Simulation summary

1. Ga₆Te₂SSe₃, two-dimensional structure: DFT-PBE calculated E_g 1.70 eV
2. WGeSi (Ibam): DFT-PBEsol heat of formation -0.22 eV/atom
3. ZrTe₂ (P-3m1), two-dimensional structure, 2 layers: PBE+rVV10L electronic density of states near the Fermi level (within about 0.2 eV) 0.323 states/eV per atom
4. MoReNi4 (C2/m): DFT-PBEsol (remark: doubtful: it includes the strain energy of another functional's geometry) heat of formation -0.08 eV/atom
5. SnGeSi₄ (P2₁), neutral Ge antisite on the Si site (GeSi) (next to 2 Ge and 2 Sn), 24-atom cell: DFT-r2SCAN calculated largest gap near E_F 0.597 eV, calculated gap between the highest occupied and lowest unoccupied levels 0.597 eV
6. PdNiGeSi(010) slab (Pmc2₁), 6.1 Å film: DFT-PBE electronic density of states near the Fermi level (within about 0.2 eV) 0.532 states/eV per atom
7. Al3InPAs3 (Pm), neutral In-on-Al antisite (next to 4 As), 32-atom cell: DFT-PBEsol mean outward relaxation of the nearest neighbours around the defect 0.140 Å, largest displacement magnitude among host-lattice atoms 0.143 Å
8. Zr3Si2 (P4/mbm): DFT-r2SCAN (remark: doubtful: it includes the strain energy of another functional's geometry) heat of formation -0.93 eV/atom; vs lab value: formation enthalpy = -92 kcal/mol (tetragonal)
9. cubic Na₃SbS₄(001) slab, 14.2 Å film: DFT-PBEsol γ_surf 0.26 J/m^2
10. Ba₂TiSnO₆ (P4/mmm): DFT-PBE atomic volume 13.8 A^3/atom
11. Ca₂NBr(11-20) slab (R-3m), 7.3 Å film: DFT-PBEsol ionization potential 3.12 eV
12. ordered Ga₀.₅Al₀.₅N (P3m1), neutral Al antisite on the Ga site (AlGa), 36-atom cell, from the pure elements: SevenNet-l3i5 (machine-learned potential) E_f -1.89 eV
13. BiSbSTe₂ (R3m), two-dimensional structure, 1 layer: MACE-MPA-0+D3(BJ) (machine-learned potential) heat of formation -0.20 eV/atom
14. KTiSe2 (R3m), (11-20) surface, 3.7 Å film: DFT-PBEsol ionization potential 3.51 eV
15. AgCuS(010) slab (Pnma), 4.0 Å film: PET-OMAD-S (machine-learned potential) γ_surf 0.37 J/m^2
16. PtSeTe (P3m1), neutral Se-on-Te antisite, 27-atom cell, from the pure elements: DFT (LDA) (remark: doubtful: it includes the strain energy of another functional's geometry) E_f 0.17 eV
17. In₂GaSb₃ (P3m1): DFT-r2SCAN (remark: doubtful: it includes the strain energy of another functional's geometry) heat of formation -0.22 eV/atom
18. alpha-SnS (Pnma), two-dimensional structure, 1 layer: vdW-DF-cx cleaving energy 0.62 J/m^2
19. SrBiSbO₆ (P312): DFT (LDA) (remark: doubtful: it includes the strain energy of another functional's geometry) SrSb₂O₆–SrBi₂O₆ mixing energy (P-31m endmembers as reference) 3.217 meV per atom
20. rhombohedral BiAlO₃ (R3c): DFT-r2SCAN (remark: doubtful: it includes the strain energy of another functional's geometry) heat of formation -2.34 eV/atom
21. CoAuSi₂(010) slab (Pmn2₁), 11.0 Å film: DFT-PBEsol (remark: doubtful: it includes the strain energy of another functional's geometry) γ_surf 1.49 J/m^2
22. InSbTe₃, neutral Te-site vacancy (VTe) (next to 2 In and 1 Sb) in a sheet, 20-atom cell, from the pure elements: DFT-r2SCAN (remark: doubtful: it includes the strain energy of another functional's geometry) E_f 1.33 eV
23. Ti₄CN₃(110) slab (P4/mmm), 8.5 Å film: DFT-PBEsol ⟨d_NN⟩ 2.033 Å, distance between the top and bottom atomic planes of the slab 6.541 Å, minimum interatomic distance 1.931 Å
24. Ba2AlTaO6 (P4/mmm), neutral O vacancy (next to 1 Al and 1 Ta), 40-atom cell: DFT-HSE06 (remark: doubtful: the moment doesn't fit the electron count, so bands are partly filled on this k-mesh) calculated largest gap near E_F 2.022 eV, calculated gap between the highest occupied and lowest unoccupied levels 0.000 eV, net magnetic moment of the simulation cell (spin only) 1.5 μB, maximum atom-resolved spin moment 0.103 μB